DFT results

Crystal & Symmetry & Functional & Result \\
\hline
ZnMnInS$_{4}$ & No. 74 & r2SCAN meta-GGA & bulk modulus 80 GPa \\
In2AlN3 & Cmc21 & HSE06 hybrid DFT & calculated least direct gap 2.06 eV; calculated band gap with spin-orbit coupling 2.06 eV \\